DFT results

Task: estimate the DFT-r2SCAN result for a F-for-As substitution in GaAs (gallium(III) arsenide) (q = +2).
Answer: Bader charge of Ga (mean over 2 atoms 2.1 Å from the defect's centre) 0.87 e, Bader charge of Ga (mean over 2 atoms 3.5 Å from the defect's centre) 0.64 e, Bader charge of As (mean over 4 atoms 3.5 Å from the defect's centre) -0.66 e, Bader charge of As (one atom 3.9 Å from the defect's centre) -0.66 e, Bader charge of As (one atom 4.0 Å from the defect's centre) -0.66 e and Bader charge of Ga (mean over 2 atoms 4.1 Å from the defect's centre) 0.67 e

Q: What does DFT-r2SCAN give for the N–N complex (N_O–N_O) in beta-gallium(III) oxide (space group C2/m, #12) (charge +2, on the O site with 3 Ga at 1.84 to 1.94 Å, atom: Ga with 3 O at 1.81 to 1.84 Å and 1 N at 1.99 Å, 2.0 Å from the defect)?
A: The Bader charge of Ga (ground state) is 1.84 e and the change in the Bader charge of Ga (from the perfect crystal) is -0.07 e.

Q: What does DFT-r2SCAN give for a Hf-for-Ga substitution in GaN (gallium(III) nitride) (charge +1, atom: Ga with 4 N at 1.94 to 1.97 Å, 3.3 Å from the defect)?
A: The Bader charge of Ga (ground state) is 1.61 e and the change in the Bader charge of Ga (from the perfect crystal) is 0.00 e.

Q: What does r2SCAN on r2SCAN+rVV10 geometries give for a surface Ga atom (bonded to 4 O, and to N of the adsorbate; 0.8 Å below the adsorbate-free surface's top heavy atom) beside intact adsorbed Ti(NMe2)4 on amorphous InGaZnO4 with 6.9 OH per nm² (coverage 0.86 per nm²) (remark: one small patch, and a learned potential made the glass; the surface is metastable, as it has a lower form)?
A: The Bader charge of Ga (ground state) is 1.89 e and the Bader charge of Ga (with the core hole, counting its charge) is 2.26 e.